Simulation summary

Task: estimate the RPBE on rescaled r²SCAN geometries result for a freestanding 0.67-nm-thick (100)-oriented thin film of Nb1 P1 (space group I4₁md, No. 109) (4 atomic layers, with 2.6 F atoms/nm² adsorbed in an ordered layer on the top face, 300 K, current along [010]) (remark: not checked against measurements).
Answer: ballistic conductance per unit width at E − E_F = -0.2 eV 3.73 G₀/nm, ballistic conductance per unit width at E − E_F = -0.1 eV 3.22 G₀/nm, ballistic conductance per unit width at E − E_F = +0.1 eV 3.60 G₀/nm and ballistic conductance per unit width at E − E_F = +0.2 eV 2.97 G₀/nm